Within GGA-PBEsol, the neutral point defect As_Al (site 4 of 4) in orthorhombic Al6AsSb5 (Pmm2) (relative to the pure elements, supercell of 48 atoms) is found to have an energy of formation of 1.4 eV.

Within LDA, the neutral point defect B_P (site 4 of 4) in trigonal B3P2Sb (P3m1) (relative to the pure elements, supercell of 48 atoms) (remark: doubtful: it includes the strain energy of another functional's geometry) is found to have an energy of formation of 3.3 eV.

Within PET-MAD-S 1.6 (machine-learned potential), the neutral point defect Pt_Au in tetragonal Au2Pd3Pt (P4/mmm) (relative to the pure elements, supercell of 24 atoms) is found to have an energy of formation of 0.2 eV.

Within rVV10, a neutral Se-on-Mn antisite in LiZrMn2Se6 (P-3m1) (30-atom cell, from the pure elements) is found to have an energy of formation of 1.8 eV.

The neutral point defect Cd_i in orthorhombic Cd4Hg3Te7 (Imm2) (relative to the pure elements, supercell of 28 atoms) was studied in r²SCAN (remark: doubtful: it includes the strain energy of another functional's geometry), where its energy of formation equals 0.9 eV.

Within GGA-PBEsol, the neutral point defect As_In (site 3 of 4) in orthorhombic Al2As3In4P3 (Pmm2) (relative to the pure elements, supercell of 24 atoms) is found to have an energy of formation of 1.7 eV.

The neutral point defect V_In in triclinic F6InPt (P-1) (relative to the pure elements, supercell of 32 atoms) was studied in GGA-PBEsol, where its energy of formation equals 3.6 eV.

The neutral point defect V_Ti (site 3 of 3) in orthorhombic Ru6SbTi5 (Immm) (relative to the pure elements, supercell of 24 atoms) was studied in GGA-PBEsol, where its energy of formation equals 3.9 eV.

Within vdW-DF2, the neutral point defect Mg_i in rhombohedral ordered Mg0.5Cd0.5In2O4 (R3m) (relative to the pure elements, supercell of 28 atoms) (remark: doubtful: it includes the strain energy of another functional's geometry) is found to have an energy of formation of 0.6 eV.

The neutral point defect Vac_Sn in tetragonal SnTa3V4 (P4/mmm) (relative to the pure elements, supercell of 32 atoms) was studied in PET-OMAD-S (machine-learned potential), where its energy of formation equals 3.9 eV.

Within PET-OMat-S+D3(BJ) (machine-learned potential), a neutral S-on-Se antisite in Rb2Cd2SSe2 (C2/m) (28-atom cell, from the pure elements) is found to have an energy of formation of -0.1 eV.

Within r2SCAN+SOC, the neutral point defect V_Au (10-fold site) in monoclinic Au8CaPd4 (C2/m) (relative to the pure elements, supercell of 26 atoms) (remark: doubtful: it includes the strain energy of another functional's geometry) is found to have an energy of formation of 1.1 eV.